DFT results

[r2SCAN+rVV10] Sn3(SO4)2(SeO4)4 (space group P21/c): bulk modulus = 59 GPa
[r²SCAN] HfZnGa₂ (space group P4/mmm, No. 123): density = 9.84 g/cm³, energy above competing phases = -5 meV/atom, cohesive energy = 3.80 eV/atom, states at Fermi level = 0.23 per eV per atom